amorphous tin zinc oxide (Sn:Zn = 1:1 in atomic ratio) with interstitial hydrogen, averaged over samples, EF at the CBM, relative to ½H2; HSE06 (relaxed in HSE06) (remark: a learned potential made the glass; not checked against measurements); defect formation energy at the lowest-energy site, q = +1: -1.19 eV; ΔEf(q = -1) at the lowest-energy site, with q = -1 limited to the hydride: 0.81 eV